DFT results

Formula & Space group & Case & Theory & Remark & Formation energy [eV/atom] \\
\hline
ScAuGe & P63mc, no. 186 & - & PET-MAD-S 1.6 (machine-learned potential) & - & -0.78 \\
Y2TlP3 & P-6m2, no. 187 & - & RPBE & doubtful: it includes the strain energy of another functional's geometry & -0.70 \\
Li6NBr3 & I4/m & started as Cm & PBE & - & -1.13 \\
PtNi7Ge7Si & Cm, no. 8 & - & SevenNet-0 (machine-learned potential) & - & -0.35 \\